Simulation summary

compound  symmetry  case  theory  remark  result  experiment
rhombohedral Mg5Ni3O8  R-3m, #166  neutral nickel-on-magnesium antisite (Ni_Mg) (site 1 of 3), 32-atom supercell  GGA-PBEsol  doubtful: two programs disagree under PBEsol  calculated max. energy gap near EF 1.008 eV; calculated highest occupied to lowest unoccupied eigenvalue gap 1.008 eV  -
triclinic PdO2F2  P-1, #2  neutral vacant oxygen site (Va_O) (site 1 of 2), 30-atom supercell  HSE06 hybrid DFT  -  calculated max. energy gap near EF 2.224 eV; calculated highest occupied to lowest unoccupied eigenvalue gap 2.224 eV  -
Ga6AlBAs8  Pm  -  r2SCAN meta-GGA  -  calculated max. energy gap near EF 0.592 eV; calculated highest occupied to lowest unoccupied eigenvalue gap 0.592 eV  -
rhombohedral MgCd2ZnS4  R3m, #160  neutral vacant cadmium site (Va_Cd) (site 1 of 2), 32-atom supercell  optB88-vdW  -  calculated max. energy gap near EF 1.561 eV; calculated highest occupied to lowest unoccupied eigenvalue gap 0.000 eV  -
tetragonal LaYCu2O2Te2  P4mm, #99  -  HSE06 hybrid DFT  -  calculated max. energy gap near EF 2.023 eV; calculated highest occupied to lowest unoccupied eigenvalue gap 2.023 eV  -
MgZrNb2O8  C2  neutral O vacancy (site 2 of 4), 24-atom cell  DD-r2SCANH  -  calculated max. energy gap near EF 2.752 eV; calculated highest occupied to lowest unoccupied eigenvalue gap 2.356 eV  -
MgO  Fm-3m  Ga substituting for Mg, 1 in 16  vdW-DF-C09  doubtful: the moment doesn't fit the electron count, so bands are partly filled on this k-mesh  calculated max. energy gap near EF 3.328 eV; calculated highest occupied to lowest unoccupied eigenvalue gap 0.000 eV  undoped MgO (Fm-3m): band gap = 7.7 eV (direct, optical)
rhombohedral MgPdF6  R-3, #148  calcium atom occupying a magnesium lattice site (Ca_Mg), 1/4 substitution  HSE06 hybrid DFT  -  calculated max. energy gap near EF 4.064 eV; calculated highest occupied to lowest unoccupied eigenvalue gap 4.064 eV  -
Gd2SCl4  C2/c  -  HSE06 hybrid DFT  -  calculated max. energy gap near EF 4.456 eV; calculated highest occupied to lowest unoccupied eigenvalue gap 4.456 eV; maximum site-projected spin moment 7.008 Bohr magnetons  -
monoclinic Rb2KYF6  -  neutral xenon in an interstitial position (Xe_i), 40-atom supercell  HISS  -  calculated max. energy gap near EF 8.682 eV; calculated highest occupied to lowest unoccupied eigenvalue gap 8.682 eV  -
rhombohedral Cs5AuAs2  R-3m, #166  -  r2SCAN meta-GGA  -  calculated max. energy gap near EF 1.098 eV; calculated highest occupied to lowest unoccupied eigenvalue gap 1.098 eV  -
cubic BaSnO3  Pm-3m  Lu substituting for Sn, 1 in 8  BEEF-vdW  -  calculated max. energy gap near EF 1.428 eV; calculated highest occupied to lowest unoccupied eigenvalue gap 0.000 eV  undoped BaSnO3 (perovskite, Pm-3m): band gap = 3.1 eV